formula & case & theory & remark & result \\
\hline
reaction Sc(acac)3* → Sc(acac)2* + acac* on Al/Sc-terminated Al3Sc(111) precovered with 15.3 Al per nm² & 2.03 nm² cell, acac: acetylacetonate & harmonic transition-state theory on optB88-vdW//rev-vdW-DF2 & the same calculation in rev-vdW-DF2 missed its lab check on clean surfaces' barriers; the surface itself rearranges; an adsorbed state may be short-lived; the barrier may be far too high, as the path may not begin at the reactant's lowest pose; DFT didn't follow the whole path; may be too fast, as any rise to the separated fragments isn't counted & 200 °C forward rate constant, log10(k/s⁻¹) 6.6; 300 °C forward rate constant, log10(k/s⁻¹) 7.9; 400 °C forward rate constant, log10(k/s⁻¹) 8.8 \\
the reaction Ir(acac)3* → Ir(acac)2* + acac* on Ir(211) precovered with 1.1 acac per nm² & 1.82 nm² cell, acac: acetylacetonate & harmonic transition-state theory on rev-vdW-DF2 & this method missed its lab check on clean surfaces' barriers; DFT didn't follow the whole path; may be too fast, as any rise to the separated fragments isn't counted & 200 °C forward rate constant, log10(k/s⁻¹) 0.3; 300 °C forward rate constant, log10(k/s⁻¹) 2.5; 400 °C forward rate constant, log10(k/s⁻¹) 4.1 \\
the reaction Al(CH3)2Cl* + Ti(CH3)Cl3* → Al(CH3)2Cl2* + Ti(CH3)Cl2* on Al-terminated Al3Ti(110) & - & harmonic transition-state theory on RPBE//rev-vdW-DF2 & an adsorbate has partly split; further bonds break past the saddle & log10 k$_{fwd}$ (s⁻¹ per site, unit coverages) at 200 °C 3.1; log10 k$_{fwd}$ (s⁻¹ per site, unit coverages) at 300 °C 4.7; log10 k$_{fwd}$ (s⁻¹ per site, unit coverages) at 400 °C 5.9 \\
decomposition of surface-bound AlCl$_{2}$ to surface-bound AlCl and chlorine adatom on Rh(100) & - & harmonic transition-state theory on rev-vdW-DF2 & this method missed its lab check on barriers & 200 °C forward rate constant, log10(k/s⁻¹) 11.8; 300 °C forward rate constant, log10(k/s⁻¹) 11.9; 400 °C forward rate constant, log10(k/s⁻¹) 11.9; log10 of the reverse reaction rate per site in s⁻¹ at unit coverages and 300 °C 6.5 \\
Ru(p-cymene)(1,3-cyclohexadiene)* → Ru(cyclo[C(CH(CH$_{2}$)(CH$_{3}$))CHCHC(CH$_{3}$)CHCH])(1,3-cyclohexadiene)* + H* on the Ru(10$\bar{1}$5) surface bearing 5.9 CO per nm² & 1.69 nm² cell, chd: 1,3-cyclohexadiene, cymene: p-cymene & harmonic transition-state theory on RPBE//rev-vdW-DF2 & an adsorbate's ring lies on the surface, and has nearly left its metal; may be too fast, as any rise to the separated fragments isn't counted; the reactant is unbound in this method, so this means little & 200 °C forward rate constant, log10(k/s⁻¹) 1.4; 300 °C forward rate constant, log10(k/s⁻¹) 3.4; 400 °C forward rate constant, log10(k/s⁻¹) 4.8 \\
H loss from SiH$_{3}$N(CH$_{3}$)$_{2}$* to give SiH$_{2}$N(CH$_{3}$)$_{2}$* and H* on the Si-terminated (112) facet of tetragonal-phase WSi$_{2}$ already carrying 12.9 O adatoms per nm² & supercell area of 1.24 nm² & harmonic transition-state theory on rev-vdW-DF2 & this method missed its lab check on clean surfaces' barriers; the surface itself rearranges; may include a further rebuilding of the surface; may be too fast, as any rise to the separated fragments isn't counted & 200 °C forward rate constant, log10(k/s⁻¹) -0.6; 300 °C forward rate constant, log10(k/s⁻¹) 1.7; 400 °C forward rate constant, log10(k/s⁻¹) 3.4 \\
the reaction cyclo[CH(SiCl3)CHCHCHCH]* → cyclo[CH(SiCl2)CHCHCHCH]* + Cl* on Si-terminated ZrSi2(021) (axes c < a < b) & - & harmonic transition-state theory on r2SCAN+rVV10//rev-vdW-DF2 & the same calculation in rev-vdW-DF2 missed its lab check on barriers; DFT didn't follow the whole path & 200 °C forward rate constant, log10(k/s⁻¹) -2.5; 300 °C forward rate constant, log10(k/s⁻¹) 0.1; 400 °C forward rate constant, log10(k/s⁻¹) 1.9; log10 of the reverse reaction rate per site in s⁻¹ at unit coverages and 300 °C -7.2; log10 of the reactive sticking coefficient at 300 °C -4.7 \\
decomposition of chemisorbed or physisorbed SiClF$_{2}$ to surface-bound SiF$_{2}$ and Cl on Si/Ti-terminated Ti$_{5}$Si$_{3}$(0001) & - & harmonic transition-state theory on optB88-vdW//rev-vdW-DF2 & the same calculation in rev-vdW-DF2 missed its lab check on barriers; the program warned about an electronic state & 200 °C forward rate constant, log10(k/s⁻¹) 3.6; 300 °C forward rate constant, log10(k/s⁻¹) 5.2; 400 °C forward rate constant, log10(k/s⁻¹) 6.3; log10 of the reverse reaction rate per site in s⁻¹ at unit coverages and 300 °C -5.5 \\
the reaction SiCl2F2* → SiClF2* + Cl* on Si-terminated HfSi(210) (axes b < c < a) & - & harmonic transition-state theory on rev-vdW-DF2 & this method missed its lab check on barriers; DFT didn't follow the whole path & 200 °C forward rate constant, log10(k/s⁻¹) 8.6; 300 °C forward rate constant, log10(k/s⁻¹) 9.2; 400 °C forward rate constant, log10(k/s⁻¹) 9.6; log10 of the reverse reaction rate per site in s⁻¹ at unit coverages and 300 °C -6.5; log10 of the reactive sticking coefficient at 300 °C -2.7 \\
reaction Zr(C$_{2}$H$_{5}$)F$_{3}$(a) + H(a) → ZrF$_{3}$(a) + C$_{2}$H$_{6}$(a) on Al-terminated (110) D0₂₃-ZrAl$_{3}$ & - & harmonic transition-state theory on rev-vdW-DF2 & this method missed its lab check on barriers; the saddle is only one stage's, and another may be higher; DFT didn't follow the whole path & log10 k$_{fwd}$ (s⁻¹ per site, unit coverages) at 200 °C 4.7; log10 k$_{fwd}$ (s⁻¹ per site, unit coverages) at 300 °C 6.2; log10 k$_{fwd}$ (s⁻¹ per site, unit coverages) at 400 °C 7.3; log10 of the reverse reaction rate per site in s⁻¹ at unit coverages and 300 °C 7.7 \\
reaction Al(CH3CH(CH2)CH3)2* + Ni(tmeda)Cl2* → Al(CH3CH(CH2)CH3)2Cl* + Ni(tmeda)Cl* on Al-terminated Ni2Al3(10-11) & tmeda: tetramethylethylenediamine & harmonic transition-state theory on rev-vdW-DF2 & this method missed its lab check on barriers; only an estimate, as no saddle converged & log10 k$_{fwd}$ (s⁻¹ per site, unit coverages) at 200 °C 0.0; log10 k$_{fwd}$ (s⁻¹ per site, unit coverages) at 300 °C 1.9; log10 k$_{fwd}$ (s⁻¹ per site, unit coverages) at 400 °C 3.3; log10 of the reverse reaction rate per site in s⁻¹ at unit coverages and 300 °C -1.9 \\
decomposition of chemisorbed or physisorbed CH$_{3}$C(CH)CH$_{3}$ to surface-bound CH$_{3}$C(C)CH$_{3}$ and H on Al/Ru-terminated RuAl(110) & - & harmonic transition-state theory on r2SCAN+rVV10//rev-vdW-DF2 & the same calculation in rev-vdW-DF2 missed its lab check on barriers; the slab's lower magnetic state isn't used & 200 °C forward rate constant, log10(k/s⁻¹) 12.0; 300 °C forward rate constant, log10(k/s⁻¹) 12.3; 400 °C forward rate constant, log10(k/s⁻¹) 12.5; log10 of the reverse reaction rate per site in s⁻¹ at unit coverages and 300 °C 4.7 \\
the reaction MoO(OH)Br2* + H* → MoOBr2* + H2O* on Mo/Si-terminated tetragonal MoSi2(110) & - & harmonic transition-state theory on RPBE//rev-vdW-DF2 & the saddle is only one stage's, and another may be higher; DFT didn't follow the whole path & log10 k$_{fwd}$ (s⁻¹ per site, unit coverages) at 200 °C -4.3; log10 k$_{fwd}$ (s⁻¹ per site, unit coverages) at 300 °C -1.3; log10 k$_{fwd}$ (s⁻¹ per site, unit coverages) at 400 °C 0.8; log10 of the reverse reaction rate per site in s⁻¹ at unit coverages and 300 °C 3.0 \\
surface reaction MoHF$_{4}$(ads) + H(ads) → MoF$_{4}$(ads) + H$_{2}$(ads) on Mo(110) & - & harmonic transition-state theory on optB88-vdW//rev-vdW-DF2 & the same calculation in rev-vdW-DF2 missed its lab check on barriers; only an estimate, as no saddle converged & log10 k$_{fwd}$ (s⁻¹ per site, unit coverages) at 200 °C 7.6; log10 k$_{fwd}$ (s⁻¹ per site, unit coverages) at 300 °C 8.5; log10 k$_{fwd}$ (s⁻¹ per site, unit coverages) at 400 °C 9.2; log10 of the reverse reaction rate per site in s⁻¹ at unit coverages and 300 °C 12.0 \\
MoI$_{4}$* → MoI$_{3}$* + I* on H-precovered, Si-terminated Mo$_{3}$Si(110) (14.8 H/nm²) & supercell area of 1.35 nm² & harmonic transition-state theory on rev-vdW-DF2 & this method missed its lab check on clean surfaces' barriers; the layer rearranges into a higher form than its reference, and a lower one may exist; an adsorbed state may be short-lived; may be too fast, as any rise to the separated fragments isn't counted & 200 °C forward rate constant, log10(k/s⁻¹) 6.4; 300 °C forward rate constant, log10(k/s⁻¹) 7.5; 400 °C forward rate constant, log10(k/s⁻¹) 8.3 \\
step Si$_{2}$H$_{6}$* → SiH$_{3}$SiH$_{2}$* + H* on EtCp-precovered CoSi(100) (Co/Si termination, 1.9 EtCp nm⁻²) & supercell area of 1.56 nm² & harmonic transition-state theory on RPBE//rev-vdW-DF2 & it may split as it lands & 200 °C forward rate constant, log10(k/s⁻¹) 9.6; 300 °C forward rate constant, log10(k/s⁻¹) 10.3; 400 °C forward rate constant, log10(k/s⁻¹) 10.7 \\
decomposition of chemisorbed or physisorbed Hf(NH$_{3}$)F$_{4}$ to surface-bound Hf(NH$_{3}$)F$_{3}$ and F on Hf/N-terminated HfN(100) & - & harmonic transition-state theory on r2SCAN+rVV10//rev-vdW-DF2 & the same calculation in rev-vdW-DF2 missed its lab check on barriers & 200 °C forward rate constant, log10(k/s⁻¹) -1.6; 300 °C forward rate constant, log10(k/s⁻¹) 0.6; 400 °C forward rate constant, log10(k/s⁻¹) 2.2; log10 of the reverse reaction rate per site in s⁻¹ at unit coverages and 300 °C 5.6 \\
the reaction Al(C2H5)(EtCp)* → Al(C2H5)* + (EtCp)* on Al-terminated NiAl(100) & - & harmonic transition-state theory on optB88-vdW//rev-vdW-DF2 & the same calculation in rev-vdW-DF2 missed its lab check on barriers; an adsorbate's ring lies on the surface, and has nearly left its metal; no saddle, as the path falls straight to the products & 200 °C forward rate constant, log10(k/s⁻¹) 10.9; 300 °C forward rate constant, log10(k/s⁻¹) 11.3; 400 °C forward rate constant, log10(k/s⁻¹) 11.6 \\
decomposition of SiH$_{3}$N(CH$_{3}$)$_{2}$* to N(CH$_{3}$)$_{2}$* + SiH$_{3}$* on Si-terminated NbSi$_{2}$(10$\bar{1}$2) with an overlayer of 13.7 Si atoms nm⁻² & supercell area of 1.53 nm² & harmonic transition-state theory on RPBE//rev-vdW-DF2 & the surface itself rearranges; the layer has a lower arrangement that the search missed & 200 °C forward rate constant, log10(k/s⁻¹) 6.9; 300 °C forward rate constant, log10(k/s⁻¹) 7.9; 400 °C forward rate constant, log10(k/s⁻¹) 8.5 \\
reaction Ni(CH2CHCH2)(Cp)* → Ni(CH2CHCH2)* + (Cp)* on Ni-terminated δ-Ni2Si(100) (axes b < a < c) precovered with 1.9 CH2CHCH2 per nm² & supercell area of 1.05 nm² & harmonic transition-state theory on optB88-vdW//rev-vdW-DF2 & the same calculation in rev-vdW-DF2 missed its lab check on clean surfaces' barriers; the layer rearranges into a higher form than its reference, and a lower one may exist; an adsorbate's ring lies on the surface, and has nearly left its metal; may be too fast, as any rise to the separated fragments isn't counted & 200 °C forward rate constant, log10(k/s⁻¹) 11.3; 300 °C forward rate constant, log10(k/s⁻¹) 11.6; 400 °C forward rate constant, log10(k/s⁻¹) 11.9 \\
decomposition of chemisorbed or physisorbed CH$_{3}$C(CH)OH to surface-bound CH$_{3}$C(CH)O and H on Co/Si-terminated CoSi$_{2}$(110) & - & harmonic transition-state theory on rev-vdW-DF2 & this method missed its lab check on barriers & 200 °C forward rate constant, log10(k/s⁻¹) 10.7; 300 °C forward rate constant, log10(k/s⁻¹) 11.2; 400 °C forward rate constant, log10(k/s⁻¹) 11.5; log10 of the reverse reaction rate per site in s⁻¹ at unit coverages and 300 °C 5.1 \\
CH$_{3}$CHCH$_{2}$N(CH$_{3}$)CH$_{3}$* → CH$_{3}$CHCH$_{2}$* + N(CH$_{3}$)$_{2}$* on the Al/Cu-terminated θ-CuAl$_{2}$(101) surface & - & harmonic transition-state theory on RPBE//rev-vdW-DF2 & - & 200 °C forward rate constant, log10(k/s⁻¹) 4.7; 300 °C forward rate constant, log10(k/s⁻¹) 6.5; 400 °C forward rate constant, log10(k/s⁻¹) 7.8; log10 of the reverse reaction rate per site in s⁻¹ at unit coverages and 300 °C 2.2 \\
decomposition of surface-bound PH$_{2}$ to surface-bound PH and hydrogen adatom on Cu(111) & - & harmonic transition-state theory on optB88-vdW//rev-vdW-DF2 & the same calculation in rev-vdW-DF2 missed its lab check on barriers & 200 °C forward rate constant, log10(k/s⁻¹) 7.1; 300 °C forward rate constant, log10(k/s⁻¹) 8.1; 400 °C forward rate constant, log10(k/s⁻¹) 8.8; log10 of the reverse reaction rate per site in s⁻¹ at unit coverages and 300 °C 8.0 \\
reaction H2* + Br* → HBr* + H* on Sc/Si-terminated ScSi(010) (axes c < a < b) & - & harmonic transition-state theory on r2SCAN+rVV10//rev-vdW-DF2 & the same calculation in rev-vdW-DF2 missed its lab check on barriers; probably too high; no saddle, and the path may rise further & log10 k$_{fwd}$ (s⁻¹ per site, unit coverages) at 200 °C -10.4; log10 k$_{fwd}$ (s⁻¹ per site, unit coverages) at 300 °C -6.5; log10 k$_{fwd}$ (s⁻¹ per site, unit coverages) at 400 °C -3.7 \\